{"formula": "the fcc Rh(111) / Si-terminated fluorite NiSi2(111) junction", "case": "listed from the bottom up, matched at 13:7 surface cells, strained by up to 2%, each crystal's close-packed rows turned from the last one's by 5°", "xc": "RPBE", "remark": "the same calculation in r2SCAN missed its lab check; an idealized interface", "work of adhesion (between the lower Rh and the upper NiSi2) [J/m²]": 3.13}
{"formula": "NH2- and H-covered AlN(10-10), each outermost Al bearing one NH2 and each outermost N one H", "case": "reaction N-H* + AlMe2(OiPr) → N-AlMe(OiPr)* + CH4 (first ligand exchange), 0.93 nm² cell", "xc": "transition-state theory on HSE06-D3(BJ)//r²SCAN+rVV10", "remark": "r2SCAN+rVV10 missed its lab check on barriers; a higher saddle may lie on the way; other bonds change too", "log10 of the rate constant of crossing the barrier in s⁻¹ (from the adsorbed state, 100 °C)": -2.8, "log10 of the rate constant of crossing the barrier in s⁻¹ (from the adsorbed state, 200 °C)": 0.4, "log10 of the rate constant of crossing the barrier in s⁻¹ (from the adsorbed state, 300 °C)": 2.4, "log10 of the rate constant of crossing the barrier in s⁻¹ (from the adsorbed state, 400 °C)": 3.9}
{"formula": "amorphous InZnO_x (In/Zn = 2/1)", "case": "O atom (bonded to 2 In and 2 Zn; 3.92 Å from the defect) at an O vacancy (charge 0; the missing O was bonded to 2 In and 2 Zn; nearest metals In at 1.7 Å, Zn at 2.2 Å, In at 2.4 Å, Zn at 2.6 Å and Zn at 3.3 Å)", "xc": "LAK on r²SCAN geometries", "remark": "such values missed their lab check; a learned potential made the glass", "quadrupole coupling C_Q of ¹⁷O [MHz]": 2.02}
{"formula": "gaseous CF2BrCFBr", "xc": "ωB97M-V//ωB97X-D3(BJ)", "remark": "not checked against measurements", "adiabatic electron affinity (the anion is in loosely held pieces) [eV]": 2.92}
{"formula": "amorphous InGaO_x (In/Ga = 3/1)", "case": "O atom (bonded to 2 In and 2 Ga; to 1 In and 2 Ga without the defect; 2.84 Å from the defect) at an O vacancy (charge 0; the missing O was bonded to 3 In and 1 Ga; nearest metals Ga at 1.5 Å, In at 1.8 Å, In at 2.4 Å, In at 3.3 Å and Ga at 3.3 Å)", "xc": "r2SCAN", "remark": "not checked against measurements; a learned potential made the glass; with the core hole its sign may differ", "initial-state O 1s binding-energy shift (relative to its element's mean in the defect-free film) [eV]": 0.45, "initial-state O 1s binding-energy shift (relative to the same atom without the defect) [eV]": 0.12}
{"formula": "tetragonal P42/nmc phase of HfO2 with Y (12.5% of cation sites) and Ce (6.25% of cation sites), charge-balanced by vacancies on 3.12% of the O sublattice", "case": "stress-free, one quasi-random Hf26Y4Ce2O62 cell", "xc": "r2SCAN", "remark": "the same calculation in r2SCAN+rVV10 missed its lab check; the polar phase is strongly distorted; the tetragonal cell is distorted, and is tetragonal only on average", "energy relative to the polar Pca21 phase [meV per formula unit]": 0.0}
{"formula": "gas-phase reaction ScCp2Br → ScCp2 + Br", "xc": "ωB97M-V//PBE0-D3(BJ)", "remark": "not checked against measurements; unsure, as CCSD(T) disagrees", "bond dissociation enthalpy at 298 K [kJ/mol]": 412.2, "Gibbs energy of reaction at 298 K and 1 bar [kJ/mol]": 369, "Gibbs energy of reaction at 500 K and 1 bar [kJ/mol]": 341, "Gibbs energy of reaction at 700 K and 1 bar [kJ/mol]": 313}
{"formula": "LaNiP", "sg": "P63/mmc", "case": "r2SCAN structure", "xc": "r2SCAN", "ballistic conductance per area (across the (0001) plane) [×10¹⁵ S/m²]": 0.152, "ballistic conductance per area (across the (10-10) plane) [×10¹⁵ S/m²]": 0.331, "ballistic conductance per area (across the (11-20) plane) [×10¹⁵ S/m²]": 0.331, "ballistic conductance per area (across the (10-11) plane) [×10¹⁵ S/m²]": 0.325}